Ti2ZrNi4Si4 (Immm) / DFT-r2SCAN / volume 13.2 Å³/atom
In2Al3GaTe5Se (Cm) / rev-vdW-DF2 / volume 31.8 Å³/atom
In2GaP2As (No. 119) / DFT-r2SCAN / volume 24.7 Å³/atom
Ti3W3Al2 (No. 155) / SevenNet-l3i5 (machine-learned potential) / volume 15.4 Å³/atom